Computed values

BaSn5 (P6/mmm, no. 191), (11-20) surface, 5.3 Å thick film | PET-OMAD-S (machine-learned potential) | surface energy: 0.35 J m⁻²
ZrCuSiP (P4/nmm, no. 129), (100) surface, 5.3 Å thick film | PET-MAD-S 1.6 (machine-learned potential) | surface energy: 2.02 J m⁻²
MnPdGe (P-62m, no. 189), (10-10) surface, 16.0 Å thick film | DFT (PBE) (remark: doubtful: it includes the strain energy of another functional's geometry) | surface energy: 1.20 J m⁻²
Sc2CS (P3m1), (11-20) surface, 5.6 Å film | DFT (PBEsol) | surface energy: 0.96 J m⁻²
RhPt (R-3m), (11-20) surface, 5.5 Å film | DFT (PBEsol) | surface energy: 2.56 J m⁻²
PdRu3 (Pm-3m, no. 221), (111) surface, 13.1 Å thick film | DFT (PBEsol) | surface energy: 2.41 J m⁻²
ScNbInC (P6_3mc, no. 186), (10-10) surface, 11.3 Å thick film | SevenNet-0 (machine-learned potential) | surface energy: 1.65 J m⁻²
Na2LiRh3O6 (C2/m, no. 12), (010) surface, 9.4 Å thick film | r2SCAN meta-GGA | surface energy: 2.01 J m⁻²
Ti2GeSi3 (C2), (100) surface, 6.3 Å film | DFT (PBEsol) | surface energy: 1.97 J m⁻²
TiNbMo2 (Imm2), (010) surface, 8.8 Å film | DFT-LDA (remark: doubtful: it includes the strain energy of another functional's geometry) | surface energy: 2.75 J m⁻²
MoCrSiGe (P21), (001) surface, 9.7 Å film | MACE-MPA-0 (machine-learned potential) | surface energy: 2.48 J m⁻²
Na2ThF6 (P-62m), (10-10) surface, 5.2 Å film | r2SCAN meta-GGA | surface energy: 0.36 J m⁻²
Ga5As4Sb (R3m, no. 160), (11-20) surface, 6.1 Å thick film | DFT (PBEsol) | surface energy: 0.66 J m⁻²
MnP (Pnma, no. 62), (100) surface, 10.4 Å thick film | DFT (PBE) (remark: doubtful: it includes the strain energy of another functional's geometry) | surface energy: 2.62 J m⁻²
Ta2O5 (Cmmm), (110) surface, 7.3 Å film | DFT (PBE) (remark: doubtful: it includes the strain energy of another functional's geometry) | surface energy: 0.56 J m⁻²
NaCl-type ScBi, (001) surface, 14.9 Å thick film | MS2 (remark: doubtful: it includes the strain energy of another functional's geometry) | surface energy: 0.60 J m⁻²
TiSiGe (C2/m, no. 12), (100) surface, 20.6 Å thick film | DFT (PBEsol) | surface energy: 1.60 J m⁻²
CaAg2P2 (I4/mmm), (100) surface, 8.4 Å film | DFT (PBE) | surface energy: 0.71 J m⁻²
Zr2Al (I4/mcm, no. 140), (101) surface, 12.7 Å thick film | r2SCAN meta-GGA | surface energy: 1.77 J m⁻²
ZrO2 (C2/m), (100) surface, 19.0 Å film | DFT (PBEsol) | surface energy: 0.93 J m⁻²; vs experiment: ZrO2 (monoclinic, P21/c): mean surface energy 3.4 J/m² (surface enthalpy, anhydrous surface, averaged over facets, calorimetry on nanoparticles)
Ge3C (R3m), (11-20) surface, 5.5 Å film | DFT (PBE) | surface energy: 0.64 J m⁻²
CoNi4Al5 (P4/m, no. 83), (110) surface, 4.6 Å thick film | DFT (PBE) | surface energy: 2.08 J m⁻²
WSiC2 (R3m, no. 160), (11-20) surface, 9.3 Å thick film | DFT (PBE) | surface energy: 1.92 J m⁻²
BaAl4 (I4/mmm, no. 139), (100) surface, 6.8 Å thick film | PET-OMat-S (machine-learned potential) | surface energy: 0.70 J m⁻²
zircon-type ScPO4 (I41/amd), (110) surface, 4.7 Å film | RPBE (remark: doubtful: it includes the strain energy of another functional's geometry) | surface energy: 0.59 J m⁻²
HfN (P63/mmc), (10-10) surface, 8.1 Å film | SevenNet-l3i5 (machine-learned potential) | surface energy: 1.92 J m⁻²
beta-SrSi2, (110) surface, 6.2 Å thick film | DFT (PBEsol) | surface energy: 0.79 J m⁻²
MgCd2SeTe2 (Cm, no. 8), (010) surface, 6.7 Å thick film | r2SCAN meta-GGA | surface energy: 0.35 J m⁻²
RuCoAl4 (R-3m, no. 166), (11-20) surface, 8.1 Å thick film | MS2 (remark: doubtful: it includes the strain energy of another functional's geometry) | surface energy: 1.70 J m⁻²
CuPt-ordered In2AsSb, (11-20) surface, 8.9 Å thick film | DFT (PBEsol) | surface energy: 0.44 J m⁻²
Ti2NbCN2 (Immm), (001) surface, 18.3 Å film | DFT (PBE) | surface energy: 2.40 J m⁻²
GeSiO4 (C2/m, no. 12), (100) surface, 4.4 Å thick film | DFT (PBEsol) | surface energy: 1.93 J m⁻²